Calculations on Fe2Co3PtNi2 (Cmmm, no. 65) with PET-OMat-S (machine-learned potential) yield an arithmetic mean of the Voigt and Reuss shear moduli of 87.33 GPa, a Young's modulus (Voigt–Reuss–Hill average) of 226.5 GPa, a ν_VRH of 0.297, a polycrystalline P-wave velocity of 5.328 km s⁻¹, a speed of sound (shear waves, polycrystal) of 2.865 km s⁻¹ and a Θ_D (elastic) of 419.2 K.

With rVV10, we obtain for HfSn2S4Se2 (C2/m, no. 12) an arithmetic mean of the Voigt and Reuss shear moduli of 18.79 GPa, a Young's modulus (Voigt–Reuss–Hill average) of 47.76 GPa and a ν_VRH of 0.271.